GGA-PBE gives CuAu-ordered In0.5Ga0.5Sb a crystallographic density Dx of 5.349 g cm⁻³, an average nearest-neighbor distance ⟨dNN⟩ of 2.754 Å, a unit cell dimension a of 4.544 Å, a c of 6.436 Å and a shortest distance between gallium and a neighbouring atom of 2.723 Å. PET-OMat-S+D3(BJ) (machine-learned potential) predicts that PbAl2HfO6 (space group P4/mmm, #123) has an average volume per atom of 10.2 Å3/atom.